Calculated properties

Crystal, Symmetry, Functional, Remark, ΔHf [eV/atom]
CaLuSeS, R3m, r2SCAN+SOC, -, -2.2
cubic Ga3 Ge1, Fm-3m, SCAN+rVV10, -, 0.2
Ru2Ni, I4/mmm, MACE-MPA-0 (machine-learned potential), -, 0.1
MgPb2SnS4, P2/m, GGA-PBEsol, -, -0.7
tetragonal Au2 Cd1 Sn1 Te4, I-42m, LAK, doubtful: it includes the strain energy of another functional's geometry, -0.2
tetragonal Ba1 Pt2 Sn2, I4/mmm, r²SCAN, -, -0.8
AgInSb, P4/nmm, AM05, -, 0.0
rhombohedral Al3 O6 Sc1, R-3, DFT-LDA, -, -3.4
orthorhombic Cs2 Pd1 S2, Immm, GGA-PBEsol, -, -1.0
trigonal Mo2 S5 Te1 W1, P3m1, r2SCAN+D3(BJ), -, -0.9
orthorhombic Ba4 Cl5 Sb1, Immm, r²SCAN, -, -2.5
CaInAlCl4F2, C2, r²SCAN, -, -2.4
rhombohedral C7 Si1, R3m, r²SCAN, -, 0.3
tetragonal C1 Hf1 N2 V2, I4mm, r²SCAN, -, -1.2
schiavinatoite (BNbO4), -, r²SCAN, -, -2.8
hexagonal Ba1 Cu1 Mg1, P-6m2, HSE, -, 0.0